loss of hydrogen to the surface, cyclo[CH(CH2CH3)CH2CH2CH2CH2]* → cyclo[C(CH2CH3)CH2CH2CH2CH2]* + H*, on Ni-terminated δ-Ni2Si(100) (axes b < a < c)
functional: harmonic transition-state theory on rev-vdW-DF2
remark: this method missed its lab check on barriers
log10 of the forward rate constant in s⁻¹ (200 °C): 3.8
log10 of the forward rate constant in s⁻¹ (300 °C): 5.3
log10 of the forward rate constant in s⁻¹ (400 °C): 6.3
log10 of the backward rate constant in s⁻¹ (300 °C, per site at unit coverages): 8.1
log10 of the reaction probability per collision from the gas (300 °C): -4.0